First-principles data

HSE06//r2SCAN+rVV10 gives the reaction H(surface) + 1/2 F2(g) → F(surface) + 1/2 H2(g) on Si(111), with one H on each top Si atom, after replacing 2.6 H per nm² by F (1.15 nm² cell) (remark: r2SCAN+rVV10 missed its lab check on metals) an integral reaction energy at this coverage, averaged from zero coverage of -3.73 eV.